MnNiI2 (R3m)
functional: r²SCAN
D_calc: 5.20 g/cc
formation energy ΔEcp relative to the most competing phases: 299 meV atom⁻¹
E_coh: 2.92 eV atom⁻¹

ZrLiPS (R3m)
functional: r²SCAN
D_calc: 3.57 g/cc
formation energy ΔEcp relative to the most competing phases: 105 meV atom⁻¹

CoBa2GeO6 (P21)
functional: r2SCAN+U
max. atomic moment: 2.94 μ_B
net magnetization: 0.00 T
energy change from FM to the most stable non-FM ordering: -3.6 meV per magnetic atom

SrAlTaO5 (C2/c)
functional: r²SCAN
magnetic moment per atom: 0.0 μ_B/atom

AlCoO3 (R32)
functional: r²SCAN
E_form: -2.3 eV atom⁻¹

Ni4K2P3 (Amm2)
functional: r2SCAN+rVV10
D_calc: 3.88 g/cc
E_coh: 3.97 eV atom⁻¹
DOS at the Fermi level: 0.44 per eV per atom

Dy2GeTe (R-3m)
functional: GGA-PBE
V/N: 28 Å³ per atom

Hg2PrTlTe4 (P3m1)
functional: r2SCAN+rVV10
V/N: 36 Å³ per atom